Rb2Pt(IO3)6 in R-3 by r2SCAN meta-GGA → shear modulus 21.2 GPa, Young's modulus 50.9 GPa, Poisson ratio 0.20, density 5.42 g/cm³, hydrostatic bulk modulus 27.8 GPa, universal anisotropy index 0.22
Fe3Sb(PO4)6 in R3 by r²SCAN+U → shear modulus 32.0 GPa, Young's modulus 76.3 GPa, Poisson ratio 0.19, density 3.17 g/cm³, hydrostatic bulk modulus 41.1 GPa, universal anisotropy index 0.38